Ag3Cu3Sn2 (Pm) (+0.8% biaxial strain in the (001) plane) was studied in r2SCAN meta-GGA, where its mean density of states in a window of roughly ±0.2 eV centred on EF equals 0.227 states/eV per atom, its energy relative to the unstrained structure equals 0.504 meV/atom and its ⟨σ∥⟩ (tension positive) equals 0.668 GPa.
Within r2SCAN meta-GGA, TiN (Fm3̄m) (cell parameters taken from TiC) is found to have a mean density of states in a window of roughly ±0.2 eV centred on EF of 0.452 states/eV per atom and an avg. Fermi velocity vF of 6.728 10⁵ m/s.
Within GGA-PBE, Ni₂Co₂As₃P (Pmm2) (under 10 GPa) is found to have a mean density of states in a window of roughly ±0.2 eV centred on EF of 0.575 states/eV per atom.
NiCoRu₂ (P2/m) was studied in r2SCAN meta-GGA, where its mean density of states in a window of roughly ±0.2 eV centred on EF equals 1.128 states/eV per atom, its avg. Fermi velocity vF equals 3.920 10⁵ m/s, its spin polarization near EF equals -6.52 % and its maximum site-projected spin moment equals 1.760 Bohr magnetons.
Os₂NbMgC₄ (P4mm) was studied in GGA-PBE, where its mean density of states in a window of roughly ±0.2 eV centred on EF equals 0.310 states/eV per atom.
TiBi₂LaO₆ (R3) was studied in GGA-PBEsol, where its mean density of states in a window of roughly ±0.2 eV centred on EF equals 0.215 states/eV per atom.
Within DFT-LDA, CoSe (P6₃/mmc) (ε_[0001] = -1.2%, uniaxial) is found to have a mean density of states in a window of roughly ±0.2 eV centred on EF of 0.916 states/eV per atom.
WTa₂CN₂ (P3m1) was studied in GGA-PBEsol, where its mean density of states in a window of roughly ±0.2 eV centred on EF equals 0.113 states/eV per atom, its Drude plasma energy ħω_p averaged over directions equals 1.585 eV, its ab-plane unscreened plasma frequency equals 1.774 eV, its Drude plasma energy ħω_p along the c axis equals 1.116 eV, its orientationally averaged ρλ figure of merit equals 64.82 10⁻¹⁶ Ω m² and its bulk resistivity × MFP, basal plane equals 53.11 10⁻¹⁶ Ω m².
Within GGA-PBEsol, rock-salt InSe is found to have a mean density of states in a window of roughly ±0.2 eV centred on EF of 0.479 states/eV per atom, an avg. Fermi velocity vF of 8.808 10⁵ m/s, a GH of 15.35 GPa, a Young's modulus (Voigt–Reuss–Hill average) of 42.43 GPa, an elastic constant C11 of 86.10 GPa and an elastic constant C12 of 46.99 GPa.
AlCuRuCo (I4̄m2) was studied in GGA-PBEsol, where its mean density of states in a window of roughly ±0.2 eV centred on EF equals 0.996 states/eV per atom, its avg. Fermi velocity vF equals 2.256 10⁵ m/s, its spin polarization near EF equals -18.79 % and its maximum site-projected spin moment equals 1.228 Bohr magnetons.
CuHgBa₂O₄ (P4/mmm) (under biaxial strain of +0.8% in the (100) plane) was studied in GGA-PBEsol, where its mean density of states in a window of roughly ±0.2 eV centred on EF equals 0.090 states/eV per atom, its energy relative to the unstrained structure equals 0.764 meV/atom and its ⟨σ∥⟩ (tension positive) equals 1.024 GPa.
NbWSi (P-62m) was studied in GGA-PBE, where its mean density of states in a window of roughly ±0.2 eV centred on EF equals 0.385 states/eV per atom.
Nb₂TaZrN₄ (P6̄m2) (under uniaxial strain of +3% in the [0001] direction, other dimensions fixed) was studied in r²SCAN+rVV10, where its mean density of states in a window of roughly ±0.2 eV centred on EF equals 0.226 states/eV per atom.
RhCo (P2₁/m) (cell parameters taken from CoFe) was studied in revPBE, where its mean density of states in a window of roughly ±0.2 eV centred on EF equals 1.433 states/eV per atom, its spin polarization near EF equals 15.50 % and its maximum site-projected spin moment equals 1.460 Bohr magnetons.
An ultrathin sheet of WNbTe₄ (biaxial strain ε∥ = +3%) was studied in BLYP, where its mean density of states in a window of roughly ±0.2 eV centred on EF equals 0.685 states/eV per atom.
Within r2SCAN meta-GGA, WNbAsP₃ (Cm) ((001) plane strained biaxially by +2.4%, remaining dimensions unchanged) is found to have a mean density of states in a window of roughly ±0.2 eV centred on EF of 0.427 states/eV per atom.